{"formula": "Zr3TaSe7Te", "sg": "Cm", "case": "neutral Zr interstitial, 36-atom cell, from the pure elements", "xc": "HSE06+D3(BJ)", "remark": "doubtful: it includes the strain energy of another functional's geometry", "formation energy [eV]": -2.51}
{"formula": "trigonal BaRuPtO6", "sg": "P312", "case": "point defect O_i (q = 0), 27-atom simulation cell, with respect to the elemental phases", "xc": "hybrid DFT (HSE06)", "remark": "doubtful: it includes the strain energy of another functional's geometry", "formation energy [eV]": 0.48}
{"formula": "orthorhombic Sc6NiZn5", "sg": "Cmmm", "case": "point defect Vac_Sc (q = 0) (next to 1 Ni, 6 Sc and 7 Zn), 36-atom simulation cell, with respect to the elemental phases", "xc": "hybrid DFT (HSE06)", "remark": "doubtful: it includes the strain energy of another functional's geometry", "formation energy [eV]": 2.26}
{"formula": "orthorhombic Ti2Si3", "sg": "Fmmm", "case": "point defect H_i (q = 0), Si-rich limit, 30-atom supercell", "xc": "DFT (PBEsol)", "formation energy [eV]": 0.31}
{"formula": "monoclinic KInP", "sg": "C2/m", "case": "point defect Vac_In (q = 0), 36-atom simulation cell, with respect to the elemental phases", "xc": "SevenNet-l3i5 (machine-learned potential)", "formation energy [eV]": 1.73}
{"formula": "tetragonal Fe2RhAu", "sg": "P4/mmm", "case": "point defect Vac_Au (q = 0), 32-atom simulation cell, with respect to the elemental phases", "xc": "hybrid DFT (HSE06)", "remark": "doubtful: it includes the strain energy of another functional's geometry", "formation energy [eV]": 1.62}
{"formula": "trigonal CsK2ScP2O8", "sg": "P-3m1", "case": "point defect Cs_K (q = 0), 28-atom simulation cell, with respect to the elemental phases", "xc": "r2SCAN+rVV10", "remark": "doubtful: it includes the strain energy of another functional's geometry", "formation energy [eV]": 0.46}
{"formula": "tetragonal Ti4IrRh", "sg": "P4/mmm", "case": "point defect Rh_Ir (q = 0), 24-atom simulation cell, with respect to the elemental phases", "xc": "DFT (LDA)", "remark": "doubtful: it includes the strain energy of another functional's geometry", "formation energy [eV]": 0.29}
{"formula": "tetragonal Fe4AlSi3", "sg": "P4/mmm", "case": "point defect Vac_Fe (q = 0), 32-atom simulation cell, with respect to the elemental phases", "xc": "hybrid DFT (HSE06)", "remark": "doubtful: it includes the strain energy of another functional's geometry", "formation energy [eV]": 1.40}
{"formula": "InGa2AlAs4", "sg": "C2/m", "case": "neutral In-on-Ga antisite, 32-atom cell, from the pure elements", "xc": "DFT (LDA)", "remark": "doubtful: it includes the strain energy of another functional's geometry", "formation energy [eV]": 0.04}
{"formula": "cubic HfFe4Pt", "sg": "F-43m", "case": "point defect Vac_Pt (q = 0), 24-atom simulation cell, with respect to the elemental phases", "xc": "DFT (PBEsol)", "formation energy [eV]": 4.03}
{"formula": "TaIrCoAl", "sg": "R3m", "case": "neutral Co-on-Ir antisite, 32-atom cell, from the pure elements", "xc": "DFT (PBEsol)", "formation energy [eV]": 0.65}